First-principles data

At the r2SCAN+rVV10 level, trigonal La2KSbTe2 (P-3m1, #164) shows a formation energy of -1.67 eV/atom.